First-principles data

Q: What does Hartree-Fock give for F3 Pb1 (I4/mmm, no. 139)?
A: The computed electronic band gap is 10.36 eV.

Q: What does WC give for rocksalt YN (remark: doubtful: the gap is so narrow that the bands may be crossed or inverted)?
A: The computed electronic band gap is 0.06 eV.
Measurements on it find a band gap of 1.5 eV.

Task: estimate the r2SCAN meta-GGA result for a N3 Sc2 Y1(100) slab (P4/nmm, no. 129) (9.8 Å thick layer).
Answer: computed electronic band gap 0.82 eV

Q: What does DFT (PBEsol) give for As3 In5 P1 Sb1 (Imm2, no. 44)?
A: The computed electronic band gap is 0.00 eV.

Task: estimate the DFT (PBEsol) result for In2 Sc3 Se6 (C2/m, no. 12).
Answer: computed electronic band gap 0.00 eV

Task: estimate the r2SCAN meta-GGA result for Ba1 Co1 O8 S1 Se1 (Cm, no. 8) (remark: doubtful: two programs disagree under PBEsol).
Answer: computed electronic band gap 1.73 eV

Q: What does r²SCAN+rVV10 give for a Co1 Ga2 Zr1(001) slab (Cmcm, no. 63) (9.5 Å thick layer)?
A: The computed electronic band gap is 0.00 eV.

Task: estimate the HSE06 hybrid DFT result for Ag2 Au1 La6 (P-3m1, no. 164).
Answer: computed electronic band gap 0.00 eV